Calculated properties

When a substitutional Cu impurity at the Si site in 4H-silicon carbide (No. 186) (h configuration on the Si sublattice, M(q = +1) = 2 μ_B, M(q = 0) = 3 μ_B) is calculated with DD-r²SCAN (remark: the spin is unsure; such values missed their lab check), the free-to-bound emission linewidth at 0 K (electron capture in charge state +1) is 0.31 eV.
We ran HISS on a substitutional As impurity at the O site in monoclinic hafnium dioxide (No. 14) (O sublattice position coordinated by 3 Hf atoms, mean separation 2.08 Å, total spin magnetization 0 μB (charge state +5), 1 μB (charge state +4), metastable state of the +4 defect) (remark: it has rearranged away from the named sites; one charge is never the lowest (negative U); such values missed their lab check) and found that its free-to-bound emission linewidth at 0 K (electron capture in charge state +5) is 0.42 eV.
We ran HSE06 on a Bi-vacancy complex in silicon (overall spin moment 2 μB when the defect charge is +1, 1 μB when it is 0) (remark: the spin is unsure; may be a broken-symmetry spin state; such values missed their lab check) and found that its free-to-bound emission linewidth at 0 K (electron capture in charge state +1) is 0.09 eV and its emission FWHM at 0 K for hole capture in charge state 0 is 0.06 eV.
When a substitutional Tc impurity at the Ga site in beta-gallia (No. 12) (6-fold O-coordinated Ga site, mean distance 2.00 Å, total magnetic moment 3 μB for q = +1 and 2 μB for q = 0) is calculated with r²SCAN (remark: the host also self-traps holes; such values missed their lab check), the emission FWHM at 0 K for hole capture in charge state 0 is 0.51 eV.
When a substitutional O impurity at the N site in β-silicon nitride (No. 176) (3-fold Si-coordinated N site, mean distance 1.73 Å, total magnetic moment 1 μB for q = 0 and 0 μB for q = -1) is calculated with DD-r²SCAN (remark: one charge is never the lowest (negative U); such values missed their lab check), the free-to-bound emission linewidth at 0 K (electron capture in charge state 0) is 0.66 eV and the emission FWHM at 0 K for hole capture in charge state -1 is 0.65 eV.
When a substitutional Ru impurity at the Zr site in m-zirconium oxide (overall spin moment 0 μB when the defect charge is -2, 1 μB when it is -3) is calculated with r²SCAN (remark: a lower electronic state was found; one charge is never the lowest (negative U); one vibration describes it poorly; one charge would lose its carrier to a band; the host also self-traps holes; such values missed their lab check), the emission FWHM at 0 K for hole capture in charge state -3 is 0.44 eV.